Calculated properties

According to r2SCAN+U+rVV10, CsCrVCl6 (P312) has an electron density-of-states effective mass of 15 m0, an electron effective density of states (Nc) at 300 K of 1.5e+21 per cm³, an energy of the next same-spin conduction band above the lowest conduction band of 0.00 eV, a ΔE from CBM to opposite-spin CBM of 1.37 eV, a hole effective mass of 49 m0 and a density of states effective mass of holes of 16 m0. According to r²SCAN, bismuth orthoborate (BiBO3) (R3m) has an electron density-of-states effective mass of 1.1 m0, an electron effective density of states (Nc) at 300 K of 3e+19 per cm³, an energy offset of the second conduction band from the first of 2.78 eV, a hole effective mass of 1.5 m0, a density of states effective mass of holes of 1.8 m0 and an effective density of states for holes at T = 300 K of 5.9e+19 per cm³. At the r2SCAN+rVV10 level, tetragonal bismuth oxide iodide (P4/nmm) shows an electron density-of-states effective mass of 0.76 m0, an electron effective density of states (Nc) at 300 K of 1.7e+19 per cm³, an energy offset of the second conduction band from the first of 0.63 eV, a hole effective mass of 0.75 m0, a density of states effective mass of holes of 3.7 m0 and an effective density of states for holes at T = 300 K of 1.8e+20 per cm³. At the r²SCAN level, the silver palladium oxide AgPd2O3 (P-3m1) shows an electron density-of-states effective mass of 1.9 m0, an electron effective density of states (Nc) at 300 K of 6.4e+19 per cm³, an energy offset of the second conduction band from the first of 0.54 eV, a hole effective mass of 1.6 m0, a density of states effective mass of holes of 4.5 m0 and an effective density of states for holes at T = 300 K of 2.4e+20 per cm³. At the r²SCAN level, lead selenite (PbSeO3) (P2_1/c) shows an electron density-of-states effective mass of 3.8 m0, an electron effective density of states (Nc) at 300 K of 1.9e+20 per cm³, an energy offset of the second conduction band from the first of 0.00 eV, a hole effective mass of 4.3 m0, a density of states effective mass of holes of 5.9 m0 and an effective density of states for holes at T = 300 K of 3.6e+20 per cm³. At the r2SCAN+rVV10 level, CaYCuTe2Se (Cmcm) shows an electron density-of-states effective mass of 0.68 m0, an electron effective density of states (Nc) at 300 K of 1.4e+19 per cm³, an energy offset of the second conduction band from the first of 0.33 eV, a hole effective mass of 0.56 m0, a density of states effective mass of holes of 0.57 m0 and an effective density of states for holes at T = 300 K of 1.1e+19 per cm³. According to r²SCAN, zinc hydroxyfluoride (Zn(OH)F) (Pnma) has an electron density-of-states effective mass of 0.41 m0, an electron effective density of states (Nc) at 300 K of 6.6e+18 per cm³, an energy offset of the second conduction band from the first of 1.87 eV, a hole effective mass of 1.8 m0, a density of states effective mass of holes of 3.5 m0 and an effective density of states for holes at T = 300 K of 1.7e+20 per cm³. At the r²SCAN level, the thallium bismuth fluoride Tl5BiF8 (R-3m) shows an electron density-of-states effective mass of 3.7 m0, an electron effective density of states (Nc) at 300 K of 1.8e+20 per cm³, an energy offset of the second conduction band from the first of 0.00 eV, a hole effective mass of 2.0 m0, a density of states effective mass of holes of 2.0 m0 and an effective density of states for holes at T = 300 K of 7.1e+19 per cm³. According to r2SCAN+rVV10, the cesium gallium chloride Cs4GaCl5 (I4) has an electron density-of-states effective mass of 3.9 m0, an electron effective density of states (Nc) at 300 K of 2e+20 per cm³, an energy offset of the second conduction band from the first of 0.29 eV, a hole effective mass of 3.1 m0, a density of states effective mass of holes of 6.7 m0 and an effective density of states for holes at T = 300 K of 4.4e+20 per cm³. At the r2SCAN+rVV10 level, MgSbO2Cl (P2_1/m) shows an electron density-of-states effective mass of 1.4 m0, an electron effective density of states (Nc) at 300 K of 4.3e+19 per cm³, an energy offset of the second conduction band from the first of 0.64 eV, a hole effective mass of 1.2 m0, a density of states effective mass of holes of 2.3 m0 and an effective density of states for holes at T = 300 K of 8.5e+19 per cm³. At the r²SCAN level, intermetallic LiGdNiSn (F-43m) shows an electron density-of-states effective mass of 4.2 m0, an electron effective density of states (Nc) at 300 K of 2.2e+20 per cm³, an energy of the next same-spin conduction band above the lowest conduction band of 0.80 eV, a hole effective mass of 0.38 m0, a density of states effective mass of holes of 1.6 m0 and an effective density of states for holes at T = 300 K of 5.3e+19 per cm³. At the r2SCAN+rVV10 level, K4Tb3TmSe8 (R-3m) shows an electron density-of-states effective mass of 0.99 m0, an electron effective density of states (Nc) at 300 K of 2.5e+19 per cm³, an energy offset of the second conduction band from the first of 0.01 eV, a hole effective mass of 0.68 m0, a density of states effective mass of holes of 1.3 m0 and an effective density of states for holes at T = 300 K of 3.9e+19 per cm³. At the r²SCAN level, the silver cadmium vanadium oxide AgCdVO4 (Pnma) shows an electron density-of-states effective mass of 0.92 m0, an electron effective density of states (Nc) at 300 K of 2.2e+19 per cm³, an energy offset of the second conduction band from the first of 0.37 eV, a hole effective mass of 3.2 m0, a density of states effective mass of holes of 8.0 m0 and an effective density of states for holes at T = 300 K of 5.7e+20 per cm³. According to r2SCAN+rVV10, BaZnSn2S6 (C2/c) has an electron density-of-states effective mass of 0.45 m0, an electron effective density of states (Nc) at 300 K of 7.5e+18 per cm³, an energy offset of the second conduction band from the first of 0.36 eV, a hole effective mass of 1.0 m0, a density of states effective mass of holes of 1.2 m0 and an effective density of states for holes at T = 300 K of 3.1e+19 per cm³. At the r2SCAN+U level, CrPaGe2O8 (I-4m2) shows an electron density-of-states effective mass of 4.8 m0, an electron effective density of states (Nc) at 300 K of 2.6e+20 per cm³, an energy of the next same-spin conduction band above the lowest conduction band of 0.39 eV, a hole effective mass of 3.7 m0, a density of states effective mass of holes of 7.6 m0 and an effective density of states for holes at T = 300 K of 5.3e+20 per cm³. At the r²SCAN level, the sodium neptunium hafnium nitride Na2NpHfN4 (P2/m) shows an electron density-of-states effective mass of 9.4 m0, an electron effective density of states (Nc) at 300 K of 7.2e+20 per cm³, an energy of the next same-spin conduction band above the lowest conduction band of 0.00 eV, a hole effective mass of 2.4 m0, a density of states effective mass of holes of 3.5 m0 and an effective density of states for holes at T = 300 K of 1.7e+20 per cm³. According to r²SCAN, hexagonal bismuth phosphate (P3_121) has an electron density-of-states effective mass of 2.1 m0, an electron effective density of states (Nc) at 300 K of 7.8e+19 per cm³, an energy offset of the second conduction band from the first of 0.18 eV, a hole effective mass of 3.8 m0, a density of states effective mass of holes of 6.1 m0 and an effective density of states for holes at T = 300 K of 3.8e+20 per cm³. At the r2SCAN+rVV10 level, Li2S2O6·2H2O (Pnma) shows an electron density-of-states effective mass of 5.0 m0, an electron effective density of states (Nc) at 300 K of 2.8e+20 per cm³, an energy offset of the second conduction band from the first of 0.00 eV, a hole effective mass of 13 m0, a density of states effective mass of holes of 21 m0 and an effective density of states for holes at T = 300 K of 2.5e+21 per cm³. At the r²SCAN level, the indium hafnium tantalum oxide InHfTaO6 (P-31c) shows an electron density-of-states effective mass of 1.3 m0, an electron effective density of states (Nc) at 300 K of 3.8e+19 per cm³, an energy offset of the second conduction band from the first of 0.68 eV, a hole effective mass of 2.3 m0, a density of states effective mass of holes of 6.9 m0 and an effective density of states for holes at T = 300 K of 4.6e+20 per cm³. At the r2SCAN+U level, Sr11LaFe6Mo6O36 (P1) shows an electron density-of-states effective mass of 3.0 m0, an electron effective density of states (Nc) at 300 K of 1.3e+20 per cm³, an energy of the next same-spin conduction band above the lowest conduction band of 0.21 eV, a ΔE from CBM to opposite-spin CBM of 0.54 eV, a hole effective mass of 2.3 m0 and a density of states effective mass of holes of 3.3 m0. According to r²SCAN, the gadolinium tungsten nitride GdWN3 (P2_1/m) has an electron density-of-states effective mass of 1.0 m0, an electron effective density of states (Nc) at 300 K of 2.7e+19 per cm³, an energy of the next same-spin conduction band above the lowest conduction band of 0.49 eV, a hole effective mass of 1.1 m0, a density of states effective mass of holes of 2.9 m0 and an effective density of states for holes at T = 300 K of 1.2e+20 per cm³. According to r2SCAN+rVV10, the calcium hafnium bromide CaHfBr6 (P-31m) has an electron density-of-states effective mass of 5.0 m0, an electron effective density of states (Nc) at 300 K of 2.8e+20 per cm³, an energy offset of the second conduction band from the first of 0.52 eV, a hole effective mass of 2.5 m0, a density of states effective mass of holes of 3.9 m0 and an effective density of states for holes at T = 300 K of 1.9e+20 per cm³. At the r2SCAN+rVV10 level, C20H24CuN18O8 (P-1) shows an electron density-of-states effective mass of 11 m0, an electron effective density of states (Nc) at 300 K of 9.8e+20 per cm³, an energy of the next same-spin conduction band above the lowest conduction band of 1.88 eV, a ΔE from CBM to opposite-spin CBM of 1.90 eV, a density of states effective mass of holes of 13 m0 and an effective density of states for holes at T = 300 K of 1.1e+21 per cm³. According to r2SCAN+U+rVV10, the potassium copper vanadium chloride KCuVCl6 (C2) has an electron density-of-states effective mass of 4.6 m0, an electron effective density of states (Nc) at 300 K of 2.5e+20 per cm³, an energy of the next same-spin conduction band above the lowest conduction band of 0.55 eV, a ΔE from CBM to opposite-spin CBM of 1.87 eV, a hole effective mass of 8.3 m0 and a density of states effective mass of holes of 7.0 m0.